Calculated properties

According to DFT (r2SCAN), PdGe4 [No. 68] (spin-unpolarized) has a density of 7.38 g/cm³, a cohesive energy of 3.85 eV/atom and a states at Fermi level of 0.282 per eV per atom.
As measured, Al2O3 (R-3c) has a density of 3.98 g/cm³ (ceramic, sintered). As measured, Al2O3 (phase not stated) has a cohesive energy of 734.05 kcal/mol (enthalpy of atomisation at 298.15 K). According to DFT (r2SCAN), bixbyite alumina has a density of 3.86 g/cm³, an energy above competing phases of 40 meV/atom and a cohesive energy of 6.41 eV/atom.
According to r2SCAN+rVV10, PbSn3O8 [No. 148] has a density of 8.39 g/cm³, an energy above competing phases of 71 meV/atom and a cohesive energy of 4.68 eV/atom.
According to r2SCAN+rVV10, Cs2Pt3HfTe6 [No. 166] has a density of 7.59 g/cm³, an energy above competing phases of 126 meV/atom and a cohesive energy of 4.20 eV/atom.
Measurements on HfS3 (P21/m) find a density of 5.7 g/cm³. At the r2SCAN+rVV10 level, HfS3 (hafnium trisulfide) [No. 11] shows a density of 5.58 g/cm³, an energy above competing phases of -39 meV/atom and a cohesive energy of 5.37 eV/atom.
According to DFT (r2SCAN), ZnAl2Zr6N9 [R3m] has a density of 6.21 g/cm³, a cohesive energy of 6.44 eV/atom and a states at Fermi level of 0.197 per eV per atom.
According to DFT (r2SCAN), In2AlS4 [No. 227] has a density of 4.19 g/cm³, an energy above competing phases of 128 meV/atom, a cohesive energy of 3.69 eV/atom and a states at Fermi level of 0.26 per eV per atom.
According to DFT (r2SCAN), LiAl2PS2 [No. 36] has a density of 2.15 g/cm³, an energy above competing phases of 14 meV/atom and a cohesive energy of 4.23 eV/atom.
At the DFT (r2SCAN) level, LaYTi2O5S2 [No. 129] shows a density of 4.55 g/cm³, an energy above competing phases of 9 meV/atom and a cohesive energy of 6.60 eV/atom.
At the DFT (r2SCAN) level, LiPdH2 [No. 123] shows a density of 5.41 g/cm³, an energy above competing phases of 9 meV/atom, a cohesive energy of 2.97 eV/atom and a states at Fermi level of 0.11 per eV per atom.
At the DFT (r2SCAN) level, HfH3 (hafnium trihydride) [No. 194] shows a density of 10.44 g/cm³, an energy above competing phases of 35 meV/atom, a cohesive energy of 3.73 eV/atom and a states at Fermi level of 0.29 per eV per atom.
At the r2SCAN+rVV10 level, Sb2TeS2 [R3m] shows a density of 5.38 g/cm³, an energy above competing phases of 44 meV/atom and a cohesive energy of 3.06 eV/atom.
At the r2SCAN+U level, La3CuO6 [No. 10] shows a density of 6.43 g/cm³ and an energy above competing phases of 8 meV/atom.
At the r2SCAN+rVV10 level, Li3MgV4Co5Ge5 [No. 44] shows a density of 6.77 g/cm³, an energy above competing phases of 60 meV/atom and a cohesive energy of 4.28 eV/atom.
At the DFT (r2SCAN) level, La4In3 [No. 139] shows a density of 6.60 g/cm³, an energy above competing phases of 49 meV/atom, a cohesive energy of 3.82 eV/atom and a states at Fermi level of 0.56 per eV per atom.
According to DFT (r2SCAN), SrCa2Al2Ge2 [No. 71] has a density of 3.36 g/cm³, an energy above competing phases of -9 meV/atom, a cohesive energy of 3.60 eV/atom and a states at Fermi level of 0.25 per eV per atom.
According to DFT (r2SCAN), FeNi9 [No. 83] has a density of 9.11 g/cm³, an energy above competing phases of 13 meV/atom, a cohesive energy of 4.70 eV/atom and a states at Fermi level of 1.01 per eV per atom.
According to r2SCAN+U, ZnFeO(PO4) [No. 9] has a density of 4.17 g/cm³ and an energy above competing phases of 38 meV/atom.
At the r2SCAN+U level, YMnFeO5 [Pbam] shows a density of 5.25 g/cm³ and an energy above competing phases of -16 meV/atom.
At the r2SCAN+rVV10 level, LaB [R-3m] shows a density of 6.24 g/cm³, a cohesive energy of 5.55 eV/atom and a states at Fermi level of 0.629 per eV per atom.
At the DFT (r2SCAN) level, WMo2Tc3Al [No. 129] shows a density of 11.10 g/cm³, an energy above competing phases of 23 meV/atom, a cohesive energy of 6.13 eV/atom and a states at Fermi level of 0.59 per eV per atom.
According to DFT (r2SCAN), Mn2Sn [No. 157] has a density of 7.05 g/cm³, an energy above competing phases of 89 meV/atom, a cohesive energy of 3.21 eV/atom and a states at Fermi level of 0.29 per eV per atom.
At the r2SCAN+rVV10 level, SiTe4 [P-4] shows a density of 5.26 g/cm³, an energy above competing phases of 100 meV/atom and a cohesive energy of 2.92 eV/atom.
At the rev-vdW-DF2 level, Bi4GeSe7 [P-3m1] shows a density of 7.23 g/cm³ and an energy above competing phases of 4 meV/atom.